1. CCHCC/Ru(10$\bar{1}$5) adsorption system: rev-vdW-DF2 minimum bond length from adsorbed-species carbon to surface ruthenium 1.98 Å, maximum C-C bond length within the adsorbate 1.43 Å, r(C–H) within the adsorbate 1.10 Å